r2SCAN predicts that N on O's site near the interface of amorphous HfO2 on amorphous In3GaZn2O8 (2.6 Å into the amorphous In3GaZn2O8 from interface 1, at a site bonded to 3 In + 1 Zn) (remark: one site in one model; the glass itself may hold the carrier; includes a wider rearrangement of the stack; not converged with the cell's size; its depth differs with its charge; the same calculation in HSE06 missed its lab check) has an ε(+5/+4) − E_VBM, a-In3GaZn2O8 of 0.60 eV and an ε(+4/-1) − E_VBM, a-In3GaZn2O8 of 0.84 eV.